Computed values

With PBEsol ΔSCF on r2SCAN geometries, we obtain for the vacancy-calcium pair (v_{O}–Ca_{La}) in rhombohedral perovskite AlLaO3 (charge +1, atom: Al with 5 O at 1.77 to 1.87 Å, 2.1 Å from the defect) (remark: such values missed their lab check, which had only other elements) an Al 2p binding energy shift with respect to the pristine bulk of 0.17 eV.
Calculations on the vacancy-lithium pair (v_{N}–Li_{Al}) in w-AlN (charge -1, atom: Al with 3 N at 1.89 to 1.90 Å, 1.9 Å from the defect) with r2SCAN ΔSCF (remark: such values missed their lab check, which had only other elements) yield an Al 2p binding energy shift with respect to the pristine bulk of -0.29 eV, an initial-state term of ΔEB(Al 2p) (defective minus perfect crystal) of 0.16 eV and a ΔEB(Al 2p) due to final-state effects (vs. the pristine host) of -0.45 eV.
With r2SCAN ΔSCF on HSE06 geometries, we obtain for an Al atom (bonded to 3 O at 1.73 to 1.74 Å and 1 Cl at 2.18 Å; bonded to the added Cl; 3.9 Å into the amorphous Al2O3 from the interface) at an O vacancy with added Cl (charge +1; 2.1 Å into the amorphous Al2O3 from the interface) in a stack of amorphous Al2O3 film on amorphous InGaZnO4 (remark: atoms' shifts narrowly missed their lab check; one small model of the interface; includes a wider rearrangement of the stack; the frozen core made Al's shifts 12% off in test molecules) a ΔBE (Al 2p, same atom, with defect minus without) of 0.75 eV.
With HSE06 ΔSCF on r2SCAN geometries, we obtain for the hydrogen-aluminum pair (H_{i}–Al_{Y}) in cubic Y2O3 (charge +1, on the Y site with 6 O at 2.25 to 2.33 Å, atom: Al with 4 O at 1.82 to 1.84 Å, part of the defect) (remark: such values missed their lab check, which had only other elements) a ΔEB(Al 2p) relative to Al_Y (q = 0) of 0.34 eV.